Calculated properties

formula & space group & theory & result \\
\hline
MgCo2Ga3 & Cmcm & r2SCAN + spin-orbit coupling & orbital contribution to the Co magnetic moment with spins oriented along the a axis 0.047 μ_B; m$_{orb}$(Co) for M ∥ b 0.043 μ_B \\
monoclinic Ag1 Pt1 Zn4 & C2/m, No. 12 & r2SCAN meta-GGA & density of states at the Fermi energy including spin-orbit interaction 0.25 per eV per atom \\
monoclinic Ge1 P1 Te2 Y4 & P2/m, No. 10 & r2SCAN+rVV10 & average volume of yttrium atoms by Bader partitioning 16.2 Å³; average volume of germanium atoms by Bader partitioning 34.8 Å³; average volume of phosphorus atoms by Bader partitioning 32.5 Å³; average volume of tellurium atoms by Bader partitioning 39.9 Å³ \\
monoclinic Ag3 Cl6 I2 Ir1 & C2/m, No. 12 & r2SCAN+rVV10 & DOS at the Fermi level 0.70 per eV per atom \\